First-principles data

Compound & Symmetry & Case & Theory & Ionization energy [eV] \\
\hline
ZrNF(100) & #14 & terminated by F over Zr, from the bulk band edges & DFT (r2SCAN) & 5.81 \\
SnTa2O6 & C2/c & (001) surface, ending in O over O and O, from the bulk band edges & DFT (r2SCAN) & 6.65 \\
CsC2O2(001) & #12 & terminated by Cs over 2 O, from the bulk band edges & hybrid DFT (HSE06) & 4.67 \\
CdCN2(01-12) & #166 & terminated by N over CdC, from the bulk band edges & DFT (r2SCAN) & 5.26 \\
NaNb6O15F(010) & #38 & terminated by Nb2O3 over O, from the bulk band edges & DFT (r2SCAN) & 8.00 \\
ZnGa2GeN4(110) & #121 & terminated by N over 2 Ga, from the bulk band edges & hybrid DFT (HSE06) & 6.65 \\
SnP2O3Cl8(001) & #2 & terminated by half a layer of Cl over half a layer of Cl and P, from the bulk band edges & r2SCAN+rVV10 & 7.29 \\
CdGaAsS & R3m & (11-20) surface, ending in CdGaAsS over CdGaAsS, from the bulk band edges & hybrid DFT (HSE06) & 5.67 \\